[BEEF-vdW] MgN₂Zr [I4₁/amd, no. 141]: θD^el = 734.6 K
[GGA-PBEsol] In₂S₃ [P2₁/m, no. 11]: θD^el = 212.0 K
[GGA-PBEsol] O₉PbSi₄ [C2, no. 5]: θD^el = 569.6 K
[PET-OMat-S (machine-learned potential)] PdPtSi₂ [P4/mmm, no. 123]: θD^el = 122.6 K
[LDA] O₂S₂Sr₂Zr [I4/mmm, no. 139]: θD^el = 445.5 K, median optical excitation energy = 6.168 eV
[GGA-PBEsol] CCr [Fm-3m, no. 225]: θD^el = 764.3 K
[GGA-PBEsol] CoCuS₄Sn [Imma, no. 74]: θD^el = 397.4 K
[GGA-PBEsol] IrPb [Cmcm, no. 63]: θD^el = 214.5 K
[GGA-PBEsol] ordered Sr₀.₅Ca₀.₅O [P-3m1, no. 164]: θD^el = 461.0 K
[r²SCAN] CsHMoN₂O₉ [P2₁/c, no. 14]: θD^el = 144.2 K
[HSE] GeRuTa [P-6m2, no. 187]: θD^el = 373.1 K
[GGA-PBEsol] Ba2AgAl [R3m]: θD^el = 119.0 K
[r²SCAN] Hg2SiSe4 [I-42m]: θD^el = 160.7 K
[HSE] AsNO [Cc]: θD^el = 377.3 K
[r²SCAN] Pb5MgSe3S3 [P4/mmm]: θD^el = 200.9 K
[r²SCAN] Cu₂La₃Sn₄ [C2/m, no. 12], lattice fixed to that of La₃Au₂Sn₄: θD^el = 245.5 K